the reaction HfH(cyclo[CCHCHCHCH])(Cp)* → HfH(Cp)* + cyclo[CCHCHCHCH]* on Hf/N-terminated HfN(100) was studied in RPBE//rev-vdW-DF2 (remark: this method puts whole depositions too far uphill), where its reaction energy for separately adsorbed reactants and products equals 1.11 eV.

The etch step *RuO3 + *O → RuO4(g) (the Ru is an adatom, and takes O from the terrace) on Ru(0001) bearing 4.0 terrace O per nm² (1.01 nm² surface cell) was studied in RPBE//r2SCAN+rVV10 (remark: not checked against measurements), where its ΔE<sub>reaction</sub> (product adsorbed, most stable form found) equals 0.59 eV.

Within RPBE//r2SCAN+rVV10, the etch step (*Ge)2GeH2 → the surface without it + GeH2(g) (GeH2 leaving; once the site has reacted with 1 H2) on Si0.5Ge0.5(100)-(2×1), with one H on each dimer atom (1.22 nm² cell) (remark: r2SCAN+rVV10 missed its lab check on desorption; one random arrangement of the alloy) is found to have a rxn energy (to sep. products) of 2.78 eV.

The etch step (*Si)2(*SiH)Si• + Br2(g) → (*Si)2(*SiH)SiBr + Br(g) (the dangling bond taking Br from Br2) on Si(100)-(2×1):H with one H per dimer atom (1.18 nm² surface cell) was studied in HSE06-D3(BJ)//r2SCAN+rVV10 with a CCSD(T) cluster correction (remark: not checked against measurements; its electronic state is in doubt; without the halogen atom's spin-orbit coupling), where its ΔE (separated reactants → adsorbed products) equals -1.97 eV.

Within r2SCAN on r2SCAN+rVV10 geometries, the reaction Na-O + NH3 → Na-NH2 + H-O of one molecule with one Na-O bond in amorphous-phase Na<sub>2</sub>Si<sub>2</sub>O<sub>5</sub> (scissile Na–O bond of 2.2 Å, picked for low TS and product energy, attacked Na bound to 3 O, leaving O bound to 1 Si and 2 Na at angles of 87° and 145° to the bond) (remark: the same calculation in r2SCAN+rVV10 missed its lab check on reaction energies; a learned potential made the glass; other bonds change too; the search is unsure in glasses with a metal; includes a lasting rearrangement of the glass) is found to have a ΔE<sub>rxn</sub> (vs. free molecule + empty glass, negative = favourable) of 0.49 eV.

The etch step *Ta + *Br → TaBr(g) (the Ta is an adatom, and takes Br from the terrace) on Ta(110) bearing 0.8 terrace Br per nm² (1.23 nm² surface cell) was studied in rev-vdW-DF2//r2SCAN+rVV10 (remark: not checked against measurements; its electronic state is in doubt; the product is barely a minimum), where its reaction energy with the products still adsorbed equals 0.37 eV.

The ligand transfer Cl* + CH3COOH → CH3COO* + HCl, which hands CH3COO to a top Cu atom (originally bonded to 3 Cl) on CuCl (110) surface (1.60 nm² surface cell) was studied in r2SCAN+rVV10 (remark: not checked against measurements; the ligand ends on another atom; the product has a lower form; the whole slab distorted, so it may not be the real surface), where its net reaction energy including product desorption, relative to the separated reactants equals 0.84 eV.

Within rev-vdW-DF2, the elementary step Al(CH<sub>3</sub>CH(CH<sub>2</sub>)CH<sub>3</sub>)Cl* → CH<sub>3</sub>CH(CH<sub>2</sub>)CH<sub>3</sub>* + AlCl* over RuAl(110) (Al/Ru-terminated) (remark: this method puts whole depositions too far uphill) is found to have a reaction energy for separately adsorbed reactants and products of -0.19 eV.

The reaction O-H* + O-GeI3* → (O)2GeI2* + HI (later ligand exchange; following O-H* + GeI4 → O-GeI3* + HI; the grafted Ge is bonded to one O of the surface) on amorphous SiO2 with 4.1 OH per nm² (1.45 nm² cell) was studied in r2SCAN+rVV10 (remark: not checked against measurements; one patch of a glass that a learned potential made), where its net reaction energy to the desorbed, separated products equals 1.08 eV, its ΔE<sub>r</sub> to the adsorbed product state, prior to desorption equals 0.75 eV and its E<sub>des</sub> (product) equals 0.33 eV.

the reaction Rh(EtCp)(chd)* + H* → Rh(chd)* + EtCpH* on Rh(100) (EtCpH: 1-ethylcyclopentadiene, chd: 1,3-cyclohexadiene) was studied in r2SCAN+rVV10//rev-vdW-DF2 (remark: this method puts whole depositions too far uphill), where its reaction energy for separately adsorbed reactants and products equals -2.25 eV.

the decomposition of adsorbed Mo(NH<sub>3</sub>)(PF<sub>3</sub>)<sub>4</sub> to adsorbed Mo(PF<sub>3</sub>)<sub>4</sub> and NH<sub>3</sub> over the Mo/N-terminated (001) surface of β-Mo<sub>2</sub>N was studied in RPBE//rev-vdW-DF2 (remark: this method puts whole depositions too far uphill; the program warned about an electronic state), where its reaction energy for separately adsorbed reactants and products equals -1.46 eV.

dissociation of adsorbed HCl into Cl* and H* on Mo(321) at a Cl precoverage of 7.2 nm⁻² (surface cell area 1.11 nm²) was studied in RPBE//rev-vdW-DF2 (remark: not checked against measurements), where its reaction energy for separately adsorbed reactants and products equals -1.52 eV.

the reaction Zr(C2H5)CpCl2* + H* → ZrCpCl2* + C2H6* on Al-terminated D023-ZrAl3(110) was studied in optB88-vdW//rev-vdW-DF2 (remark: this method puts whole depositions too far uphill; a bond is so stretched that an adsorbate may be little more than its pieces), where its reaction energy for separately adsorbed reactants and products equals -0.68 eV.

the reaction SiH3Cl* → SiH2Cl* + H* on Ni-terminated δ-Ni2Si(100) (axes b < a < c) precovered with 5.7 CO per nm² (1.05 nm² cell) was studied in RPBE//rev-vdW-DF2 (remark: not checked against measurements; the layer rearranges into a higher form than its reference, and a lower one may exist; it may split as it lands), where its reaction energy for separately adsorbed reactants and products equals 0.09 eV.

CH<sub>3</sub>CHOH* → CH<sub>3</sub>CHO* + H* on Pt(111) was studied in rev-vdW-DF2 (remark: not checked against measurements), where its reaction energy for separately adsorbed reactants and products equals 0.34 eV.

the reaction cyclo[CH2CH2CHCHCH]* → CpH* + H* on Al/Cu-terminated η2-CuAl(001) (axes b < c < a) was studied in optB88-vdW//rev-vdW-DF2 (remark: not checked against measurements), where its reaction energy for separately adsorbed reactants and products equals 0.15 eV.

Within optB88-vdW//rev-vdW-DF2, Me-amd_ads → CH<sub>3</sub>NC(CH<sub>3</sub>)NCH<sub>2</sub>_ads + H_ads on Co/Si-terminated CoSi<sub>2</sub>(110) (Me-amd: N,N'-dimethylacetamidinate) (remark: not checked against measurements) is found to have a reaction energy for separately adsorbed reactants and products of -0.14 eV.

the reaction Ni(Cp)* → Ni* + (Cp)* on Al-terminated NiAl(100) was studied in rev-vdW-DF2 (remark: this method puts whole depositions too far uphill), where its reaction energy for separately adsorbed reactants and products equals -0.01 eV.

Within rev-vdW-DF2//r2SCAN+rVV10, the etch step (*F)(*PF)GaF2 → the surface without it + GaF3(g) (GaF3 leaving; once the site has reacted with 3 F2) on bare GaP(110) (1.25 nm² cell) (remark: not checked against measurements; it's only for a move to another site) is found to have a reaction energy with the products still adsorbed of -0.05 eV.

Within HSE06-D3(BJ)//r2SCAN+rVV10, the reaction O-H* + SiH2Me2 → O-SiHMe2* + H2 (first ligand exchange) on monoclinic HfO<sub>2</sub>(-111) bearing 2.3 terminal OH and 2.3 bridging OH per nm² (hydroxylated) (1.31 nm² supercell) (remark: not checked against measurements; other bonds change too) is found to have an energy of the separated products relative to the separated reactants of -0.62 eV, an energy of the adsorbed products relative to the separated reactants, prior to desorption of -0.78 eV and an energy cost of releasing the product molecule from the surface into the gas phase of 0.15 eV.

*SiF<sub>2</sub>N(CH<sub>3</sub>)<sub>2</sub> decomposition to *N(CH<sub>3</sub>)<sub>2</sub> + *SiF<sub>2</sub> over the Si-terminated (021) facet of ZrSi<sub>2</sub> (lattice constants c < a < b) was studied in RPBE//rev-vdW-DF2 (remark: not checked against measurements), where its reaction energy for separately adsorbed reactants and products equals -0.26 eV.

Within optB88-vdW//rev-vdW-DF2, the reaction SiH4* + Br* → SiH3* + HBr* on Si-terminated HfSi(210) (axes b < c < a) (remark: not checked against measurements) is found to have a reaction energy for separately adsorbed reactants and products of 1.55 eV.

The reaction C3H7* → H* + C3H6(g) (β-hydride elimination; the group's β H atom goes to a surface Ge atom that is two bonds from its site) at the two atoms of one dimer (Ge-C3H7 and Ge-H) on otherwise bare Ge(001)-(2×1) (2.56 nm² surface cell) was studied in HSE06-D3(BJ)//r2SCAN+rVV10 (remark: not checked against measurements), where its net reaction energy to the desorbed, separated products equals 2.03 eV, its ΔE<sub>r</sub> to the adsorbed product state, prior to desorption equals 1.19 eV and its E<sub>des</sub> (product) equals 0.84 eV.

Within r2SCAN on r2SCAN+rVV10 geometries, the reaction Si-CH3 + HBr → Si-Br + CH4 of one molecule with one Si-CH3 bond in non-crystalline SiC hydrogenated to 42 at.% H (cell formula Si<sub>40</sub>C<sub>44</sub>H<sub>60</sub>) (d(Si–C) = 1.89 Å, bond selected for a low-lying product, attacked Si 4-fold coordinated by C, leaving C bonded to 3 H and 1 Si, angles 104°, 109°, 122° to the bond) (remark: the same calculation in r2SCAN+rVV10 missed its lab check on reaction energies; the glass is a bond-switching model) is found to have an energy change on reaction (starting from the free gas and the empty glass, by-product lost to the gas phase, negative if energetically favoured) of -1.30 eV.

Within rev-vdW-DF2 on r2SCAN+rVV10 geometries, the reaction Si-Si + HCl → Si-Cl + H-Si of one molecule with one Si-Si bond in SiOₓ glass (x = 1.5, simulated as Si<sub>44</sub>O<sub>66</sub>) (single site chosen for a low-energy TS: bond length 2.38 Å, Si under attack bound to 3 O and 1 Si, departing Si bound to 2 O and 2 Si with angles of 108°, 108° and 115° to that bond) (remark: the same calculation in r2SCAN+rVV10 missed its lab check on reaction energies; the glass is a bond-switching model) is found to have a ΔE<sub>rxn</sub> (vs. free molecule + empty glass, negative = favourable) of -0.59 eV.

Within r2SCAN+rVV10, the ligand transfer O* + NbCl5 → O-NbCl4* + Cl*, which hands Cl to a top Sn atom (originally bonded to 5 O) on bare rutile SnO2(110) (1.29 nm² cell) (remark: not checked against measurements; sensitive to the slab's thickness) is found to have a ΔE from the separated reactants to the product of -3.03 eV.

the decomposition of SiCl<sub>3</sub>I* into SiCl<sub>3</sub>* and I* over Ni/Si-terminated NiSi(010) (lattice constants ordered b < a < c) was studied in rev-vdW-DF2 (remark: not checked against measurements), where its reaction energy for separately adsorbed reactants and products equals -1.42 eV.

the reaction cyclo[C(CH3)N(CH3)SiN(CH3)]* → SiN(C(CH3)(NCH3))(CH3)* on Ni(111) was studied in optB88-vdW//rev-vdW-DF2 (remark: not checked against measurements), where its reaction energy for separately adsorbed reactants and products equals -0.25 eV.

The reaction Sr-O + HCl → Sr-Cl + H-O of one molecule with one Sr-O bond in amorphous-phase SrTiO<sub>3</sub> (for one 2.48 Å bond chosen for a low-energy transition state, attacked Sr bonded to 7 O, leaving O bonded to 1 Ti and 3 Sr at 96°, 98° and 156° to that bond) was studied in r2SCAN+rVV10 (remark: this method missed its lab check on reaction energies; a learned potential made the glass; other bonds change too; the search is unsure in glasses with a metal; the molecule falls apart with no barrier; the attacked bond doesn't fully break), where its ΔE<sub>rxn</sub> (vs. free molecule + empty glass, negative = favourable) equals -1.92 eV.

the reaction Ir(CH2CHCH2)(CH2CCH2)* → Ir(CH2CHCH2)* + CH2CCH2* on Si-terminated IrSi(011) (axes b < a < c) precovered with 15.3 Si per nm² (1.57 nm² cell) was studied in optB88-vdW//rev-vdW-DF2 (remark: this method puts whole depositions too far uphill; the surface itself rearranges; an adsorbed state may be short-lived; the layer is metastable), where its reaction energy for separately adsorbed reactants and products equals -1.49 eV.

*Al(CH<sub>2</sub>CHCH<sub>2</sub>)(C<sub>2</sub>H<sub>5</sub>) → *Al(CH<sub>2</sub>CHCH<sub>2</sub>) + *C<sub>2</sub>H<sub>5</sub> on the Al-terminated (10-11) facet of Ni<sub>2</sub>Al<sub>3</sub> was studied in RPBE//rev-vdW-DF2 (remark: this method puts whole depositions too far uphill), where its reaction energy for separately adsorbed reactants and products equals -0.17 eV.

Within rev-vdW-DF2, Mo(CO)6* dissociation to Mo(CO)5* + CO* on Mo5Si3(110)-Si (remark: this method puts whole depositions too far uphill; a ligand is bound by another atom than usual) is found to have a reaction energy for separately adsorbed reactants and products of -2.32 eV.